DFT results

SiGe3N4O2 [P1] by PBEsol (remark: doubtful: it includes the strain energy of another functional's geometry) -> mixing enthalpy with respect to Cmc21 Si₂N₂O and Cmc21 Ge₂N₂O 2.183 meV/atom
Si₃GeN₄O₂ [P1] by PBEsol -> mixing enthalpy with respect to Cmc21 Si₂N₂O and Cmc21 Ge₂N₂O 1.748 meV/atom
SiGeN2O [P21] by HSE06 (remark: doubtful: it includes the strain energy of another functional's geometry) -> mixing enthalpy with respect to Cmc21 Si₂N₂O and Cmc21 Ge₂N₂O 2.560 meV/atom